Calculated properties

r2SCAN gives Ca3CTe (space group C2/m) a net magnetic moment μ of 0.00 μB/atom.
r2SCAN predicts that tetragonal intermetallic Ti$_3$Mn$_4$Al (space group P4/mmm) has a shear modulus G of 41 GPa and a Young's modulus E of 97 GPa.